Computed values

Compound, Space group, Functional, Calculated electronic band gap [eV]
tetragonal PbLu, I4₁/amd, PBEsol+SOC, 0.00
CdGe3Se2Te2, R3m, r²SCAN, 0.45